DFT results

compound & space group & system & method & remark & result \\
\hline
GeSiC & P3m1 & at 9 GPa & DFT-PBEsol & - & volume 13 Å³ per atom \\
YGeTe3 & P-31m & on the lattice of ScGeTe3 & rVV10 & without LO-TO splitting & highest-frequency Γ mode without LO–TO splitting 272 cm⁻¹ \\
Ti2PdNiZn2In2 & P-4m2 & on the lattice of Zr2PdNiZn2In2 & DFT-HSE06 & - & lowest optical-branch frequency at the BZ center (negative for an imaginary mode) -28.36 cm⁻¹ \\
rhombohedral LuSc3O6 & No. 148 & - & HLE17 & doubtful & directionally averaged hole effective mass (harmonic mean) 2.721 m₀ \\
tetragonal ZrAgIn2 & No. 123 & - & MACE-MPA-0 (machine-learned potential) & - & lowest optical-branch frequency at the BZ center (negative for an imaginary mode) 73.34 cm⁻¹ \\
hexagonal Mg2RuIn & No. 194 & - & MACE-MPA-0 (machine-learned potential) & - & formation energy -0.1 eV/atom \\
tetragonal CuHg2GaS4 & No. 82 & - & vdW-DF-cx & - & formation energy -0.5 eV/atom \\
cubic HfPtNiGa & No. 216 & - & DFT-r2SCAN & - & formation energy -0.7 eV/atom \\
WPt2Al & P4/mmm & - & DFT-HSE06 & - & DOS within ~0.2 eV of EF 0.503 states/eV per atom; average band velocity magnitude at EF 5.825 10⁵ m/s \\
tetragonal CoNiP & No. 129 & - & N12 & - & bulk modulus B0 246 GPa \\
tetragonal AgCuCdSiTe4 & No. 82 & biaxially strained by +1% in the (110) plane & DFT-HSE06 & - & calculated band gap Eg 1.1 eV \\
D019 Fe3Sn & No. 194 & uniaxially strained by -1% along [1-100] & HSE12 & - & calculated band gap Eg 0.0 eV \\
BaHfIrAl & F-43m & - & BLYP & doubtful: the gap is so narrow that the bands may be crossed or inverted & calculated band gap Eg 0.1 eV \\
monoclinic Sr2CdSn3 & No. 8 & - & DFT-r2SCAN & - & formation energy -0.5 eV/atom \\
tetragonal GaBP2 & No. 115 & - & PET-OMAD-S (machine-learned potential) & - & stiffness matrix element C44 86.84 GPa; ν_VRH 0.245; hardness (Vickers, empirical estimate) 10.67 GPa; aggregate compressional wave velocity VP 7.378 km/s; transverse wave speed cT in a polycrystalline solid 4.290 km/s; ΘD (elastic) 569.5 K \\
orthorhombic AgRhPbS4 & No. 74 & - & DFT-HSE06 & - & calculated minimum direct energy gap 0.785 eV \\